First-principles data

According to LDA, the (100) surface of triclinic TaW (P-1) (10.5 Å film) has a calculated energy gap of 0.00 eV.

According to HSE06, a film, in (001) orientation, of CaRhSn2 (about 15 Å thick, with In for the outermost Sn) has a calculated energy gap of 0.00 eV.

According to HISS, monoclinic Co5NiB2 (C2) has a calculated energy gap of 0.00 eV.

At the HSE06 level, tetragonal ordered Mg0.4Cd0.6S (I-4m2) shows a calculated energy gap of 2.90 eV.

According to r2SCAN, the (111) surface of L12 TmAl3 (7.2 Å film) (remark: doubtful: the cell isn't fully relaxed) has a calculated energy gap of 0.00 eV.

At the PBEsol level, Ag2HgSeI2 (Cmc21) shows a calculated energy gap of 0.99 eV.

According to GW (G₀W₀@r2SCAN), triclinic BiSb7O12 (P1) has a calculated energy gap of 3.24 eV.

At the HSE06 level, monoclinic FeNb2Te3S3 (Cm) shows a calculated energy gap of 0.00 eV.

According to r2SCAN, the (100) surface of tetragonal MnCo4Ni4 (I4/mmm) (11.1 Å film) has a calculated energy gap of 0.00 eV.

At the r2SCAN+rVV10 level, the (101) surface of SrNi2Ge2 (I4/mmm) (15.3 Å film) shows a calculated energy gap of 0.00 eV. Measurements on bulk SrNi2Ge2 (ThCr2Si2 type, I4/mmm) find a band gap of 0 eV (a metal, no gap).

According to r2SCAN, the (100) surface of tetragonal Pb2OF2 (P4_2/nmc) (8.2 Å film) has a calculated energy gap of 3.96 eV.

According to r2SCAN, the (001) surface of Cr2Rh5 (C2/c) (13.5 Å film) (remark: doubtful) has a calculated energy gap of 0.00 eV.

At the PBEsol level, the (11-20) surface of rhombohedral SrIn2SnO6 (R-3) (11.1 Å film) shows a calculated energy gap of 1.91 eV.

At the HSE06+D3(BJ) level, a two-dimensional crystal of monoclinic ZrSnTe4 (P2/m) (1 layer) shows a calculated energy gap of 0.00 eV.

According to r2SCAN+rVV10, the (100) surface of CaLa2Ni2 (Cmmm) (4.1 Å film) has a calculated energy gap of 0.00 eV.

According to HSE12s+SOC, trigonal SrCa2Te3 (P-3m1) has a calculated energy gap of 2.05 eV.